We ran r²SCAN+rVV10 on CsNa2BSe3 (Pmmn) and found that its ΔEf is -1.0 eV/atom.
We ran r2SCAN on GdNiAs (F-43m) and found that its ΔEf is -1.0 eV/atom.
When CaNb2O4 (Pmc21) is calculated with r2SCAN, the density is 5.46 g cm⁻³, the energy relative to competing phases is 26 meV atom⁻¹ and the cohesion energy is 6.66 eV/atom.
We ran PBE on YCoC2 (Cc) and found that its net magnetization is 0.0 Bohr magnetons per atom.
When NaMg4N3 (R-3m) is calculated with r²SCANh, the net magnetization is 0.0 Bohr magnetons per atom.
We ran r²SCAN+U on Cr5O12 (P622) and found that its net magnetization is 0.4 Bohr magnetons per atom.
When YOsIr (Imma) is calculated with r2SCAN, the net magnetization is 0.0 Bohr magnetons per atom.
We ran r²SCAN+rVV10 on AsS3 (C2) and found that its ΔEf is -0.1 eV/atom.